Simulation summary

Ca5Ir3O12 [P-62m], Sn substituting for Ir, 1 in 6 by DFT-r2SCAN → lattice constant a 9.407 Å, lattice constant c 3.206 Å, mean distance from the doped site to its 6 nearest neighbours 2.086 Å, change in volume per atom 1.074 %